DFT results

According to r2SCAN + SOC + Boltzmann transport with a constant mean free path, LuCoGe₂ [Cmcm] (r2SCAN structure, axes a < c < b) (remark: the same calculation in r2SCAN missed its lab check; so anisotropic that a polycrystal's value can lie far from the mean) has a single-band carrier concentration at 295 K from the absolute value of the mean RH of 3.68 ×10²² cm⁻³ and a Hall mobility μH at 295 K per nanometer of mean free path of 1.28 cm²/(V s).
According to HSE06 + Boltzmann transport with a constant mean free path, AgTe₃ [Im3̄m] (r2SCAN structure) (remark: the same calculation in r2SCAN missed its lab check; without dispersion, so weakly bound layers or chains may lie too far apart; the lattice has imaginary phonons at 295 K in one or more functionals) has a single-band carrier concentration at 295 K from the absolute value of the mean RH of 13.9 ×10²² cm⁻³ and a Hall mobility μH at 295 K per nanometer of mean free path of 0.346 cm²/(V s).
According to r2SCAN + Boltzmann transport with a constant mean free path, D024 TiPd₃ (r2SCAN structure) (remark: this method missed its lab check) has a single-band carrier concentration at 295 K from the absolute value of the mean RH of 0.957 ×10²² cm⁻³ and a Hall mobility μH at 295 K per nanometer of mean free path of 1.74 cm²/(V s).
At the LAK + Boltzmann transport with a constant mean free path level, InTaS₂ [P6̄m2] (r2SCAN structure) (remark: the same calculation in r2SCAN missed its lab check; so anisotropic that a polycrystal's value can lie far from the mean) shows a single-band carrier concentration at 295 K from the absolute value of the mean RH of 1.58 ×10²² cm⁻³ and a Hall mobility μH at 295 K per nanometer of mean free path of 1.90 cm²/(V s).
According to HSE06 + Boltzmann transport with a constant mean free path, IrGe₄ [P3₁21] (r2SCAN structure) (remark: the same calculation in r2SCAN missed its lab check; so anisotropic that a polycrystal's value can lie far from the mean) has a single-band carrier concentration at 295 K from the absolute value of the mean RH of 0.313 ×10²² cm⁻³.
According to HSE06 + Boltzmann transport with a constant mean free path, Hf₄CuSi₄ [C2/m] (r2SCAN structure, axes b < c < a) (remark: the same calculation in r2SCAN missed its lab check) has a single-band carrier concentration at 295 K from the absolute value of the mean RH of 0.916 ×10²² cm⁻³ and a Hall mobility μH at 295 K per nanometer of mean free path of 3.13 cm²/(V s).
At the r2SCAN + SOC + Boltzmann transport with a constant mean free path level, SrNbO3 [Pnma] (r2SCAN structure, axes a < c < b) (remark: the same calculation in r2SCAN missed its lab check) shows a single-band carrier concentration at 295 K from the absolute value of the mean RH of 2.00 ×10²² cm⁻³ and a Hall mobility μH at 295 K per nanometer of mean free path of 2.09 cm²/(V s).
At the r2SCAN + SOC + Boltzmann transport with a constant mean free path level, LaNi₂Sn₂ [P4/nmm] (r2SCAN structure) (remark: the same calculation in r2SCAN missed its lab check) shows a single-band carrier concentration at 295 K from the absolute value of the mean RH of 7.87 ×10²² cm⁻³ and a Hall mobility μH at 295 K per nanometer of mean free path of 0.595 cm²/(V s).
According to PBEsol + Boltzmann transport with a constant mean free path, CsCl-type YIn (r2SCAN structure) (remark: the same calculation in r2SCAN missed its lab check) has a single-band carrier concentration at 295 K from the absolute value of the mean RH of 1.04 ×10²² cm⁻³ and a Hall mobility μH at 295 K per nanometer of mean free path of 2.79 cm²/(V s).
At the PBEsol + Boltzmann transport with a constant mean free path level, KCu₄Se₃ [P4/mmm] (r2SCAN structure) (remark: the same calculation in r2SCAN missed its lab check; so anisotropic that a polycrystal's value can lie far from the mean) shows a single-band carrier concentration at 295 K from the absolute value of the mean RH of 0.621 ×10²² cm⁻³ and a Hall mobility μH at 295 K per nanometer of mean free path of 3.11 cm²/(V s).
According to PBEsol + Boltzmann transport with a constant mean free path, CoZn13 [C2/m] (r2SCAN structure, axes c < b < a) (remark: the same calculation in r2SCAN missed its lab check) has a single-band carrier concentration at 295 K from the absolute value of the mean RH of 4.19 ×10²² cm⁻³ and a Hall mobility μH at 295 K per nanometer of mean free path of 0.877 cm²/(V s).
At the r2SCAN + SOC + Boltzmann transport with a constant mean free path level, Hf₅Ge₃ [P6₃/mcm] (r2SCAN structure) (remark: the same calculation in r2SCAN missed its lab check) shows a single-band carrier concentration at 295 K from the absolute value of the mean RH of 3.32 ×10²² cm⁻³ and a Hall mobility μH at 295 K per nanometer of mean free path of 0.778 cm²/(V s).
According to LAK + Boltzmann transport with a constant mean free path, Pt₅TlP [P4/mmm] (r2SCAN structure) (remark: the same calculation in r2SCAN missed its lab check) has a single-band carrier concentration at 295 K from the absolute value of the mean RH of 1.12 ×10²² cm⁻³ and a Hall mobility μH at 295 K per nanometer of mean free path of 2.12 cm²/(V s).
At the r2SCAN + SOC + Boltzmann transport with a constant mean free path level, Rb2Zn5Sb4 [Cmcm] (r2SCAN structure, axes b < a < c) (remark: the same calculation in r2SCAN missed its lab check; without dispersion, so weakly bound layers or chains may lie too far apart; its Fermi surface is small, so slight doping could change this greatly; it has a gap, or nearly one, in some functional, so may be no metal; so anisotropic that a polycrystal's value can lie far from the mean) shows a single-band carrier concentration at 295 K from the absolute value of the mean RH of 0.221 ×10²² cm⁻³ and a Hall mobility μH at 295 K per nanometer of mean free path of 0.774 cm²/(V s).
According to LAK + Boltzmann transport with a constant mean free path, MoPt₂ [Immm] (r2SCAN structure, axes a < b < c) (remark: the same calculation in r2SCAN missed its lab check; the lattice has imaginary phonons at 295 K in one or more functionals; so anisotropic that a polycrystal's value can lie far from the mean) has a single-band carrier concentration at 295 K from the absolute value of the mean RH of 6.50 ×10²² cm⁻³ and a Hall mobility μH at 295 K per nanometer of mean free path of 1.14 cm²/(V s).
At the r2SCAN + Boltzmann transport with a constant mean free path level, BaAl₂Si₂ [Cmcm] (r2SCAN structure, axes a < c < b) (remark: this method missed its lab check) shows a single-band carrier concentration at 295 K from the absolute value of the mean RH of 0.541 ×10²² cm⁻³ and a Hall mobility μH at 295 K per nanometer of mean free path of 2.06 cm²/(V s).
According to LAK + Boltzmann transport with a constant mean free path, alpha-Ta5Si3 [I4/mcm] (r2SCAN structure) (remark: the same calculation in r2SCAN missed its lab check) has a single-band carrier concentration at 295 K from the absolute value of the mean RH of 1.35 ×10²² cm⁻³ and a Hall mobility μH at 295 K per nanometer of mean free path of 2.70 cm²/(V s).
At the r2SCAN + SOC + Boltzmann transport with a constant mean free path level, LuTe₃ (lutetium tritelluride) [Cmcm] (r2SCAN structure, axes a < c < b) (remark: the same calculation in r2SCAN missed its lab check; without dispersion, so weakly bound layers or chains may lie too far apart; so anisotropic that a polycrystal's value can lie far from the mean; numerically unsure, as it hardly conducts in one direction) shows a single-band carrier concentration at 295 K from the absolute value of the mean RH of 1.22 ×10²² cm⁻³.
According to PBEsol + Boltzmann transport with a constant mean free path, Ti₂Rh₆B [Fm3̄m] (r2SCAN structure) (remark: the same calculation in r2SCAN missed its lab check) has a single-band carrier concentration at 295 K from the absolute value of the mean RH of 32.7 ×10²² cm⁻³ and a Hall mobility μH at 295 K per nanometer of mean free path of 0.176 cm²/(V s).
According to HSE06 + Boltzmann transport with a constant mean free path, Nb₅Ge₃ [I4/mcm] (r2SCAN structure) (remark: the same calculation in r2SCAN missed its lab check) has a single-band carrier concentration at 295 K from the absolute value of the mean RH of 4.54 ×10²² cm⁻³ and a Hall mobility μH at 295 K per nanometer of mean free path of 0.555 cm²/(V s).
According to HSE06 + Boltzmann transport with a constant mean free path, AuCd-type MoIr (r2SCAN structure, axes b < a < c) (remark: the same calculation in r2SCAN missed its lab check) has a single-band carrier concentration at 295 K from the absolute value of the mean RH of 4.48 ×10²² cm⁻³ and a Hall mobility μH at 295 K per nanometer of mean free path of 2.00 cm²/(V s).
At the r2SCAN + Boltzmann transport with a constant mean free path level, TiP-type hafnium monophosphide [P6₃/mmc] (r2SCAN structure) (remark: this method missed its lab check) shows a single-band carrier concentration at 295 K from the absolute value of the mean RH of 0.613 ×10²² cm⁻³ and a Hall mobility μH at 295 K per nanometer of mean free path of 4.02 cm²/(V s).
At the HSE06 + Boltzmann transport with a constant mean free path level, 1T-platinum ditelluride (r2SCAN structure) (remark: the same calculation in r2SCAN missed its lab check; without dispersion, so weakly bound layers or chains may lie too far apart) shows a single-band carrier concentration at 295 K from the absolute value of the mean RH of 0.475 ×10²² cm⁻³ and a Hall mobility μH at 295 K per nanometer of mean free path of 4.85 cm²/(V s).
At the LAK + Boltzmann transport with a constant mean free path level, Ca₂MgPt₂ [Immm] (r2SCAN structure, axes a < b < c) (remark: the same calculation in r2SCAN missed its lab check) shows a single-band carrier concentration at 295 K from the absolute value of the mean RH of 7.75 ×10²² cm⁻³ and a Hall mobility μH at 295 K per nanometer of mean free path of 0.547 cm²/(V s).